DFT results

1. amorphous In-Ga-Zn oxide (In:Ga:Zn = 2:3:1), In atom (bonded to 5 O; to 6 O without the defect; 2.51 Å from the defect) at an O vacancy (charge 0; the missing O was bonded to 2 In and 1 Ga; nearest metals Ga at 1.5 Å, In at 1.7 Å, In at 2.5 Å, Ga at 2.8 Å and Zn at 3.1 Å): HSE06 on r2SCAN geometries (remark: such values missed their lab check, which had only other elements; a learned potential made the glass) indium-115 quadrupolar coupling C_Q 217 MHz
2. amorphous In-Ga-Zn oxide (In:Ga:Zn = 3:2:1), In atom (bonded to 6 O at 2.05 to 2.55 Å), defect-free, quenched sample 6: r2SCAN with semicore states (remark: such values missed their lab check, which had only other elements; a learned potential made the glass; the sign means little, as η is near 1) indium-115 quadrupolar coupling C_Q 299 MHz
3. amorphous indium gallium oxide with an atomic In:Ga ratio of 2:1, In atom (bonded to 6 O; 2.85 Å from the defect) at interstitial H (charge -1; as H on metal; nearest metals Ga at 1.6 Å, In at 2.5 Å, In at 2.8 Å, In at 3.0 Å and Ga at 3.2 Å): HSE06 on r2SCAN geometries (remark: such values missed their lab check, which had only other elements; a learned potential made the glass; usually not the lowest form at this charge) indium-115 quadrupolar coupling C_Q 301 MHz
4. a-InGaZnO (In:Ga:Zn = 2:1:3), In atom (neighbours O at 2.09, 2.21, 2.21, 2.23 and 2.37 Å; H at 1.88 Å; nearest metal Zn at 2.95 Å; 1.88 Å from the defect) at an O vacancy holding one H (charge -1; as H on metal; the missing O was bonded to 2 In, 1 Ga and 1 Zn; nearest metals In at 2.0 Å, In at 2.2 Å, Zn at 2.5 Å, Ga at 3.0 Å and Zn at 3.1 Å): HSE06 on r2SCAN geometries (remark: such values missed their lab check, which had only other elements; a learned potential made the glass; metals trap two of the electrons, and in HSE06 such forms are almost never as stable as charge +1) indium-115 quadrupolar coupling C_Q -270 MHz, quadrupole asymmetry parameter η 0.68
5. a-InGaZnO (In:Ga:Zn = 10:1:1), In atom (bonded to 5 O; 3.24 Å from the defect) at interstitial H (charge +1; as a hydroxyl; nearest metals In at 2.7 Å, In at 2.7 Å, In at 2.7 Å, In at 3.2 Å and In at 3.2 Å): HSE06 on r2SCAN geometries (remark: such values missed their lab check, which had only other elements; a learned potential made the glass; the structure isn't a minimum in HSE06) indium-115 quadrupolar coupling C_Q 263 MHz
6. amorphous In-Zn oxide (In:Zn = 2:1), In atom (bonded to 5 O; to 6 O without the defect; 2.36 Å from the defect) at an O vacancy (charge 0; the missing O was bonded to 4 In; nearest metals In at 1.4 Å, In at 2.0 Å, In at 2.4 Å, In at 2.8 Å and Zn at 3.7 Å): LAK on r2SCAN geometries (remark: such values missed their lab check, which had only other elements; a learned potential made the glass) indium-115 quadrupolar coupling C_Q -128 MHz
7. a-InGaZnO (In:Ga:Zn = 3:1:1), In atom (with a share of the trapped electrons; neighbours O at 2.15, 2.18, 2.24 and 2.26 Å; nearest metal Zn at 2.68 Å; 3.42 Å from the defect) at interstitial H (charge -1; as a hydroxyl; nearest metals In at 2.3 Å, Zn at 2.3 Å, Zn at 2.6 Å, In at 2.7 Å and In at 2.8 Å): LAK on r2SCAN geometries (remark: such values missed their lab check, which had only other elements; a learned potential made the glass; it may ionize in a larger cell; metals trap two of the electrons, and in HSE06 such forms are almost never as stable as charge +1) indium-115 quadrupolar coupling C_Q 164 MHz, quadrupole asymmetry parameter η 0.63
8. amorphous In-Ga oxide (In:Ga = 1:1), In atom (bonded to 5 O; 3.53 Å from the defect) at two interstitial H from a split H2 (charge 0; as one H on metal and a hydroxyl; the metals nearest to either H are In at 1.8 Å, Ga at 2.3 Å, In at 2.7 Å, In at 2.7 Å and In at 2.8 Å): HSE06 on r2SCAN geometries (remark: such values missed their lab check, which had only other elements; a learned potential made the glass) indium-115 quadrupolar coupling C_Q -189 MHz
9. a-InGaZnO (In:Ga:Zn = 5:1:6), In atom (bonded to 6 O; 3.03 Å from the defect) at an O vacancy with one H 3.7 Å away (charge -1; as H on metal; the missing O was bonded to 2 In and 2 Zn; the metals nearest to the vacant site are Zn at 1.8 Å, In at 2.0 Å, Zn at 2.3 Å, In at 2.7 Å and In at 3.4 Å): LAK on r2SCAN geometries (remark: such values missed their lab check, which had only other elements; a learned potential made the glass; it may ionize in a larger cell; metals trap two of the electrons, and in HSE06 such forms are almost never as stable as charge +1) indium-115 quadrupolar coupling C_Q 174 MHz
10. amorphous indium zinc oxide with an atomic In:Zn ratio of 5:1, In atom (bonded to 6 O at 2.13 to 2.43 Å), melt-quench model no. 3, without defects: r2SCAN with semicore states (remark: such values missed their lab check, which had only other elements; a learned potential made the glass) indium-115 quadrupolar coupling C_Q 193 MHz
11. a-InGaZnO (In:Ga:Zn = 5:1:3), In atom (with a share of the trapped electrons; neighbours O at 2.13, 2.17, 2.31 and 2.51 Å; nearest metal In at 2.84 Å; 1.59 Å from the defect) at an O vacancy holding one H (charge -1; as H on metal; the missing O was bonded to 2 In and 2 Zn; nearest metals In at 1.6 Å, In at 2.0 Å, Zn at 2.1 Å, Zn at 3.2 Å and Zn at 3.5 Å): HSE06 on r2SCAN geometries (remark: such values missed their lab check, which had only other elements; a learned potential made the glass; metals trap two of the electrons, and in HSE06 such forms are almost never as stable as charge +1) indium-115 quadrupolar coupling C_Q 297 MHz, quadrupole asymmetry parameter η 0.76
12. amorphous indium zinc oxide with an atomic In:Zn ratio of 1:2, In atom (bonded to 4 O and 1 H; to 5 O without the defect; 1.90 Å from the defect) at an O vacancy with one H 4.2 Å away (charge -1; as H on metal; the missing O was bonded to 2 In and 2 Zn; the metals nearest to the vacant site are In at 1.6 Å, Zn at 2.0 Å, Zn at 2.5 Å, In at 3.1 Å and Zn at 3.3 Å): LAK on r2SCAN geometries (remark: such values missed their lab check, which had only other elements; a learned potential made the glass; it may ionize in a larger cell; metals trap two of the electrons, and in HSE06 such forms are almost never as stable as charge +1) indium-115 quadrupolar coupling C_Q -163 MHz
13. amorphous form of In2O3, In atom (bonded to 5 O at 2.09 to 2.23 Å) (the higher in coupling of 2 such), melt-quench model no. 7, without defects: LAK on r2SCAN geometries (remark: such values missed their lab check, which had only other elements; a learned potential made the glass) indium-115 quadrupolar coupling C_Q 250 MHz
14. a-InGaZnO (In:Ga:Zn = 2:1:1), In atom (bonded to 5 O; 3.65 Å from the defect) at an O vacancy with one H 2.3 Å away (charge -1; as H on metal; the missing O was bonded to 1 In and 2 Ga; the metals nearest to the vacant site are Ga at 1.7 Å, In at 1.7 Å, Ga at 2.2 Å, Zn at 3.2 Å and In at 3.2 Å): DFT (r2SCAN) (remark: such values missed their lab check, which had only other elements; a learned potential made the glass; it may ionize in a larger cell; metals trap two of the electrons, and in HSE06 such forms are almost never as stable as charge +1) indium-115 quadrupolar coupling C_Q -342 MHz, quadrupole asymmetry parameter η 0.89
15. amorphous indium zinc oxide with an atomic In:Zn ratio of 1:1, In atom (bonded to 5 O; to 6 O without the defect; 2.31 Å from the defect) at an O vacancy with one H 4.6 Å away (charge -1; as H on metal; the missing O was bonded to 3 In and 1 Zn; the metals nearest to the vacant site are In at 1.7 Å, In at 2.3 Å, In at 2.5 Å, In at 2.5 Å and Zn at 3.5 Å): LAK on r2SCAN geometries (remark: such values missed their lab check, which had only other elements; a learned potential made the glass; it may ionize in a larger cell; metals trap two of the electrons, and in HSE06 such forms are almost never as stable as charge +1) indium-115 quadrupolar coupling C_Q 254 MHz
16. a-InGaZnO4 model prepared by cooling at 3 K/ps, In atom (bonded to 4 O and 1 H; to 5 O without the defect; 2.02 Å from the defect) at an O vacancy holding two H (charge +2; as one H on metal and a hydroxyl; the missing O was bonded to 2 In and 2 Zn; nearest metals In at 2.1 Å, In at 2.1 Å, Zn at 2.2 Å, Zn at 2.5 Å and Ga at 3.4 Å): HSE06 on r2SCAN geometries (remark: such values missed their lab check, which had only other elements; a learned potential made the glass) indium-115 quadrupolar coupling C_Q -280 MHz
17. amorphous In-Ga oxide (In:Ga = 1:2), In atom (bonded to 4 O and 1 H; to 5 O without the defect; 1.95 Å from the defect) at interstitial H (charge -1; as H on metal; nearest metals Ga at 1.8 Å, In at 2.0 Å, In at 2.7 Å, Ga at 3.2 Å and In at 3.4 Å): HSE06 on r2SCAN geometries (remark: such values missed their lab check, which had only other elements; a learned potential made the glass; usually not the lowest form at this charge) indium-115 quadrupolar coupling C_Q 145 MHz
18. a-InGaZnO (In:Ga:Zn = 1:2:1), In atom (bonded to 5 O at 2.07 to 2.39 Å), melt-quench model no. 6, without defects: r2SCAN with semicore states (remark: such values missed their lab check, which had only other elements; a learned potential made the glass) indium-115 quadrupolar coupling C_Q 174 MHz
19. a-InGaZnO (In:Ga:Zn = 2:1:2), In atom (with a share of the trapped electrons; neighbours O at 2.20, 2.21, 2.28, 2.36 and 2.38 Å; nearest metal In at 2.85 Å; 2.12 Å from the defect) at an O vacancy holding one H (charge -1; as H on metal; the missing O was bonded to 2 In and 2 Zn; nearest metals In at 2.0 Å, Zn at 2.0 Å, In at 2.1 Å, Zn at 2.3 Å and Ga at 3.4 Å): DFT (r2SCAN) (remark: such values missed their lab check, which had only other elements; a learned potential made the glass; it may ionize in a larger cell; metals trap two of the electrons, and in HSE06 such forms are almost never as stable as charge +1) indium-115 quadrupolar coupling C_Q -246 MHz, quadrupole asymmetry parameter η 0.79
20. amorphous In-Ga-Zn oxide (In:Ga:Zn = 1:3:6), In atom (bonded to 5 O; 3.08 Å from the defect) at interstitial H (charge -1; as H on metal; nearest metals Zn at 1.7 Å, Ga at 1.9 Å, Ga at 2.8 Å, In at 2.8 Å and Zn at 2.9 Å): HSE06 on r2SCAN geometries (remark: such values missed their lab check, which had only other elements; a learned potential made the glass; usually not the lowest form at this charge) indium-115 quadrupolar coupling C_Q 113 MHz
21. amorphous indium zinc oxide with an atomic In:Zn ratio of 1:3, In atom (neighbours O at 2.09, 2.12, 2.22 and 2.31 Å; H at 1.75 Å; nearest metal In at 3.13 Å; 1.75 Å from the defect) at an O vacancy holding two H (charge +2; as one H on metal and a hydroxyl; the missing O was bonded to 3 In and 1 Zn; nearest metals Zn at 1.7 Å, In at 2.0 Å, In at 2.6 Å, In at 3.0 Å and In at 3.6 Å): LAK on r2SCAN geometries (remark: such values missed their lab check, which had only other elements; a learned potential made the glass) indium-115 quadrupolar coupling C_Q -257 MHz, quadrupole asymmetry parameter η 0.78